First-principles data

[GW (G0W0@r²SCAN)] PtSe (P42/m), (101) surface, 9.6 Å film: calculated band gap = 0.83 eV
[hybrid DFT (HSE06)] scheelite YLF(0 0 1) surface, d_slab = 8.0 Å: calculated band gap = 8.95 eV; vs experimental value: bulk LiYF4 (I41/a): optical gap = 10.5 eV (host band transition energy)
[DD-r²SCANH] KAgO2 (P2/m, No. 10) (remark: doubtful: the step to a band edge, which was taken from another method's bands, may not hold here): calculated band gap = 2.71 eV
[HISS] molybdenum dioxide (MoO2) (Fm-3m, No. 225), (1 1 0) surface plane, d_slab = 8.7 Å: calculated band gap = 2.90 eV
[DFT (PBEsol)] Pt4AgZn5 (P4/mmm), (110) surface, 8.0 Å film: calculated band gap = 0.00 eV
[AM05] ZrTa3Ga2(1 1 0) surface (Fmm2, No. 42), d_slab = 4.5 Å: calculated band gap = 0.00 eV
[hybrid DFT (HSE06)] YScAg4(1 0 0) surface (Cmmm, No. 65), d_slab = 10.2 Å: calculated band gap = 0.00 eV
[GW (G0W0@PBEsol)] ordered Cs0.5Li0.5I(1 0 0) surface (P4/nmm, No. 129), d_slab = 11.0 Å: calculated band gap = 6.26 eV